According to GGA-PBEsol, a two-dimensional crystal of HfZrSe2Te2 (biaxially strained in plane by +3%) has a ⟨d_NN⟩ of 2.740 Å, a z_max − z_min of the atomic positions of 3.259 Å, a shortest bond length from Te to its first coordination sphere of 2.896 Å and a longest Te–X distance (X = first-shell neighbor) of 2.922 Å.
At the GGA-PBE level, cubic Co3HgC (Pm-3m) shows a magnetic moment per atom of 0.23 μB per atom.
At the GFN1-xTB (tight binding) level, cubic Al2PAs (F-43m) shows a G_VRH of 33.35 GPa, a VRH Young's modulus of 86.15 GPa, an elastic tensor component C11 of 97.10 GPa, an elastic tensor component C12 of 54.83 GPa and an elastic tensor component C44 of 45.27 GPa.
According to HSE03, monoclinic SnSi5 (P21/m) ((001) in-plane biaxial strain of +2%) has a calculated direct gap E_g,dir of 0.757 eV.
At the LDA level, hexagonal TaC2 (P6/mmm) shows an electronic DOS in a window of about ±0.2 eV centered on the Fermi energy of 0.443 states/eV per atom and an average Fermi velocity of 8.169 10⁵ m/s.
According to GGA-PBE, triclinic ScAlGa6O12 (P1) ((001) in-plane biaxial strain of -0.75%) has a longest Ga–X distance (X = first-shell neighbor) of 2.246 Å and an out-of-plane strain ε_⊥ for the (001) orientation of 0.590 %.
At the GGA-PBEsol level, cubic KCaZrBiO6 (F-43m) (at the lattice parameters of KCaZrNbO6) (remark: doubtful) shows a calculated E_g of 2.24 eV.
According to GGA-PBEsol, cubic Bi2RuAlO6 (Fm-3m) (at a pressure of 8 GPa) (remark: doubtful) has a magnetic moment per atom of 0.05 μB per atom.
At the GGA-PBE level, hexagonal TaNbP2 (P-6) (remark: doubtful: it includes the strain energy of another functional's geometry) shows an enthalpy of formation of -0.43 eV atom⁻¹.
According to PET-OMAD-S (machine-learned potential), Ti3P2Se3 (P-62m) has a lowest ω_opt(Γ) (< 0 if imaginary) of -51.22 cm^-1.
At the LDA level, SnGe2SiO8 (Imm2) (at 12 GPa) shows an effective mass of electrons of 0.31 m_0.
At the GGA-PBEsol level, Al2TiO5 (Cmc21) (+1% uniaxial strain along [010]) shows a calculated direct gap E_g,dir of 3.317 eV.
According to GGA-PBE, Mn6Zn2BN (P4/mmm) has an electronic DOS in a window of about ±0.2 eV centered on the Fermi energy of 0.643 states/eV per atom, a spin polarization ratio near the Fermi energy of -29.67 % and a maximum site-projected spin moment of 2.223 μB.
At the GGA-PBEsol level, HfZrSi2O8 (I-4m2) (-4.5% biaxial strain in the (001) plane) shows an out-of-plane strain ε_⊥ for the (001) orientation of 3.597 %.
At the GGA-PBE level, monoclinic W2NiBP2 (C2/m) shows a magnetic moment per atom of 0.00 μB per atom.
According to GGA-PBEsol, Cs2PbSnCl6 (P4/mmm) has a calculated direct gap E_g,dir of 1.321 eV.